DFT results

Calculations on a Bi₂Ta₄Hf₂Na(001) slab in I4/mmm with r2SCAN yield a work function of 2.2 eV.
Calculations on the (10-11) surface of Ni6P2S in P-62m (no spin) with r2SCAN+rVV10 yield a surface energy of 0.8 J/m2.